Q: What does r2SCAN+D4 give for Si3H2(NH2)NCl6 [P1]?
A: The net magnetic moment μ is 0.0 Bohr magnetons per atom.

Task: estimate the DFT-HSE06 result for KCu2P [R-3m].
Answer: net magnetic moment μ 0.0 Bohr magnetons per atom

Q: What does DFT-r2SCAN give for MnZn [Fd-3m]?
A: The net magnetic moment μ is 0.0 Bohr magnetons per atom.

Task: estimate the DFT-r2SCAN result for Li2ZrBr6 [P-31c].
Answer: net magnetic moment μ 0.0 Bohr magnetons per atom

Task: estimate the DFT-r2SCAN result for LiFeP [P4/nmm].
Answer: net magnetic moment μ 0.0 Bohr magnetons per atom

Q: What does r2SCAN+rVV10 give for LiVMoF6 [P42nm]?
A: The net magnetic moment μ is 0.0 Bohr magnetons per atom.

Task: estimate the DFT-r2SCAN result for pyrite-type rhodium ditelluride.
Answer: net magnetic moment μ 0.0 Bohr magnetons per atom

Task: estimate the DFT-r2SCAN result for Eu2AlSiO6 [I4/mmm] (remark: the magnetic order is undecided).
Answer: net magnetic moment μ 1.3 Bohr magnetons per atom